DFT results

Si2N2O (amorphous), reaction Si-O + H2 → Si-H + H-O of one molecule with one Si-O bond, attack on Si bonded to 3 O and 1 N, cleaving one 1.63 Å bond to O that bridges 2 Si at 120°, site chosen for low TS energy by r²SCAN+rVV10 (remark: a learned potential made the glass) => ΔE_ZPE (free gas + empty glass → pre-reactive complex) 0.08 eV
amorphous HfSiO4, reaction Hf-O + HCl → Hf-Cl + H-O of one molecule with one Hf-O bond, at one 2.11 Å bond picked as typical, with the attacked Hf bonded to 6 O, and the leaving O to 1 Si and 2 Hf at angles of 92° and 135° to the bond by r²SCAN+rVV10 (remark: a learned potential made the glass) => ΔE_ZPE (free gas + empty glass → pre-reactive complex) 0.08 eV
amorphous hydrogenated silicon carbide (a-SiC:H) containing 42 at.% hydrogen (Si40C44H60 model), reaction Si-CH3 + H2 → Si-H + CH4 of one molecule with one Si-CH3 bond, at one 1.89 Å bond picked for a low transition state, with the attacked Si bonded to 3 C and 1 Si, and the leaving C to 3 H and 1 Si at angles of 107°, 107° and 119° to the bond by r²SCAN+rVV10 (remark: the glass is a bond-switching model) => ΔE_ZPE (free gas + empty glass → pre-reactive complex) 0.13 eV, ZPE correction to the reaction energy (relative to the free gas and the empty glass, by-product removed to the gas phase) 0.16 eV
amorphous Si36N22C28H54 (SiCN:H, [H] = 39 at.%), reaction Si-C + CH3OH → Si-OCH3 + H-C of one molecule with one Si-C bond, single typical site: bond length 1.87 Å, Si under attack with 1 N and 3 C neighbors, departing C with 2 H and 2 Si neighbors and angles to the bond of 105°, 113° and 117° by r²SCAN+rVV10 (remark: the glass is a bond-switching model) => ΔE_ZPE (free gas + empty glass → pre-reactive complex) 0.03 eV, ZPE(TS) − ZPE(free gas) − ZPE(empty glass) -0.07 eV, zero-point contribution to the energy of reaction (referenced to the isolated molecule and pristine glass) 0.12 eV
Si30C10O55H30 model of organosilicate glass (SiCOH) with a methyl-to-silicon ratio of 1:3, reaction Si-O + HF → Si-F + H-O of one molecule with one Si-O bond, one bond chosen as representative, 1.61 Å long, coordination 4 O at the attacked Si and 2 Si at the leaving O, angle at that O 132° by r²SCAN+rVV10 (remark: the glass is a bond-switching model) => ΔE_ZPE (free gas + empty glass → pre-reactive complex) 0.08 eV, zero-point contribution to the energy of reaction (referenced to the isolated molecule and pristine glass) 0.11 eV
amorphous organosilica (SiCOH) with a quarter of its siloxane linkages replaced by Si-CH2-Si (represented by Si32C16O48H32), reaction Si-O + H2 → Si-H + H-O of one molecule with one Si-O bond, attack on Si bonded to 3 O and 1 C, cleaving one 1.63 Å bond to O that bridges 2 Si at 138°, site chosen for low TS energy by r²SCAN+rVV10 (remark: the glass is a bond-switching model) => ΔE_ZPE (free gas + empty glass → pre-reactive complex) 0.04 eV, ZPE(TS) − ZPE(free gas) − ZPE(empty glass) 0.11 eV, zero-point contribution to the energy of reaction (referenced to the isolated molecule and pristine glass) 0.24 eV
LaAlO3 (amorphous), reaction La-O + H2O → La-OH + H-O of one molecule with one La-O bond, one scissile bond of 2.5 Å picked for a low-energy TS, attacked La centre bearing 6 O, departing O bearing 1 Al and 3 La at 91°, 111° and 141° to the scissile bond by r²SCAN+rVV10 (remark: a learned potential made the glass; other bonds change too) => ΔE_ZPE (free gas + empty glass → pre-reactive complex) 0.07 eV
Al2O3 (amorphous), reaction Al-O + NH3 → Al-NH2 + H-O of one molecule with one Al-O bond, for one 1.83 Å Al–O bond chosen for its low-energy transition state, attacked Al coordinated by 5 O, leaving O by 3 Al, Al–O–Al angles 118° and 148° to that bond by r²SCAN+rVV10 (remark: a learned potential made the glass; other bonds change too; includes a lasting rearrangement of the glass) => ΔE_ZPE (free gas + empty glass → pre-reactive complex) 0.18 eV, ZPE(TS) − ZPE(free gas) − ZPE(empty glass) 0.08 eV, zero-point contribution to the energy of reaction (referenced to the isolated molecule and pristine glass) 0.14 eV
porous carbon-doped oxide (SiCOH) with a methyl-to-silicon ratio of 2:3 (Si27C18O45H54 supercell), reaction Si-CH3 + H2 → Si-H + CH4 of one molecule with one Si-CH3 bond, single typical site: bond length 1.84 Å, Si under attack with 3 O and 1 C neighbors, departing C with 3 H and 1 Si neighbors and angles to the bond of 111°, 111° and 111° by r²SCAN+rVV10 (remark: the glass is a bond-switching model) => ΔE_ZPE (free gas + empty glass → pre-reactive complex) 0.05 eV, ZPE correction to the reaction energy (relative to the free gas and the empty glass, by-product removed to the gas phase) 0.19 eV
bond-switching model of amorphous SiO2 at normal density, reaction Si-O + NH3 → Si-NH2 + H-O of one molecule with one Si-O bond, breaking one 1.63 Å bond, chosen for its low saddle-point energy, between an attacked Si with 4 O ligands and a leaving O linking 2 Si at an angle of 131° by r²SCAN+rVV10 (remark: the glass is a bond-switching model) => ΔE_ZPE (free gas + empty glass → pre-reactive complex) 0.14 eV, ZPE(TS) − ZPE(free gas) − ZPE(empty glass) 0.08 eV, zero-point contribution to the energy of reaction (referenced to the isolated molecule and pristine glass) 0.08 eV
SiN:H (Si-rich, amorphous, H content 13 at.%, model Si52N56H16), reaction Si-H + H2O → Si-OH + H2 of one molecule with one Si-H bond, at one 1.48 Å bond picked as typical, with the attacked Si bonded to 1 H, 2 N and 1 Si, and the leaving H to 1 Si by r²SCAN+rVV10 (remark: the glass is a bond-switching model) => ΔE_ZPE (free gas + empty glass → pre-reactive complex) 0.09 eV, ZPE(TS) − ZPE(free gas) − ZPE(empty glass) -0.03 eV, ZPE correction to the reaction energy (relative to the free gas and the empty glass, by-product removed to the gas phase) -0.13 eV
OSG (SiCOH) with one methyl group per Si atom (modeled as Si22C22O33H66), reaction Si-CH3 + H2 → Si-H + CH4 of one molecule with one Si-CH3 bond, single typical site: bond length 1.84 Å, Si under attack with 3 O and 1 C neighbors, departing C with 3 H and 1 Si neighbors and angles to the bond of 110°, 111° and 113° by r²SCAN+rVV10 (remark: the glass is a bond-switching model) => ΔE_ZPE (free gas + empty glass → pre-reactive complex) 0.08 eV, ZPE correction to the reaction energy (relative to the free gas and the empty glass, by-product removed to the gas phase) 0.19 eV
a-SiN:H with 20 at.% H (Si44N62H26 model), reaction Si-H + NH3 → Si-NH2 + H2 of one molecule with one Si-H bond, one representative bond, length 1.46 Å, reacting Si center with 1 H and 3 N neighbors, departing H with 1 Si by r²SCAN+rVV10 (remark: the glass is a bond-switching model) => ΔE_ZPE (free gas + empty glass → pre-reactive complex) 0.07 eV, ZPE(TS) − ZPE(free gas) − ZPE(empty glass) -0.06 eV, ZPE correction to the reaction energy (relative to the free gas and the empty glass, by-product removed to the gas phase) -0.18 eV
BPSG with an atomic ratio B:P:Si = 3:2:14 (modeled as Si28B6P4O75), reaction Si-O + NH3 → Si-NH2 + H-O of one molecule with one Si-O bond, one bond chosen as representative, 1.61 Å long, coordination 4 O at the attacked Si and 2 Si at the leaving O, angle at that O 150° by r²SCAN+rVV10 (remark: the glass is a bond-switching model; other bonds change too) => ΔE_ZPE (free gas + empty glass → pre-reactive complex) 0.17 eV
P2O5-SiO2 glass with an atomic ratio Si:P of 8:1 (model composition Si32P4O74), reaction P-O + NH3 → P-NH2 + H-O of one molecule with one P-O bond, P–O scission at a site chosen as representative, 1.56 Å bond, target P bound to 4 O, leaving-group O shared by 1 P and 1 Si with a bridging angle of 143° by r²SCAN+rVV10 (remark: the glass is a bond-switching model; other bonds change too) => ΔE_ZPE (free gas + empty glass → pre-reactive complex) 0.15 eV
fluorosilicate glass (SiOF) with 7% F (modelled as Si36F8O68), reaction Si-O + H2 → Si-H + H-O of one molecule with one Si-O bond, at one 1.62 Å bond picked as typical, with the attacked Si bonded to 4 O, and the leaving O to 2 Si at an angle of 128° to the bond by r²SCAN+rVV10 (remark: the glass is a bond-switching model) => ΔE_ZPE (free gas + empty glass → pre-reactive complex) 0.02 eV, zero-point contribution to the energy of reaction (referenced to the isolated molecule and pristine glass) 0.25 eV
amorphous SiOCN network in which 11% of the atoms are hydrogen (simulation cell Si40O40N18C10H14), reaction Si-N + HCl → Si-Cl + H-N of one molecule with one Si-N bond, for a single 1.69 Å bond selected for its low transition-state energy, attacked Si coordinated by 2 O and 2 N, leaving N by 1 H and 2 Si at 117° and 135° to that bond by r²SCAN+rVV10 (remark: the glass is a bond-switching model) => ΔE_ZPE (free gas + empty glass → pre-reactive complex) 0.05 eV
borosilicate glass with four B to 15 Si (modelled as Si30B8O72), reaction B-O + H2O → B-OH + H-O of one molecule with one B-O bond, at one 1.37 Å bond picked for a low product, with the attacked B bonded to 3 O, and the leaving O to 2 B at an angle of 130° to the bond by r²SCAN+rVV10 (remark: the glass is a bond-switching model) => ΔE_ZPE (free gas + empty glass → pre-reactive complex) 0.12 eV, ZPE(TS) − ZPE(free gas) − ZPE(empty glass) -0.01 eV, zero-point contribution to the energy of reaction (referenced to the isolated molecule and pristine glass) 0.13 eV